DFT results

| Compound | Symmetry | System | Method | Remark | Defect formation enthalpy ΔHf [eV] |
|---|---|---|---|---|---|
| ZrPd9Sb2 | P4/mmm, no. 123 | neutral Zr antisite on the Sb site, 24-site supercell, all Δμ = 0 relative to the elemental phases | rVV10 | doubtful: it includes the strain energy of another functional's geometry | -1.98 |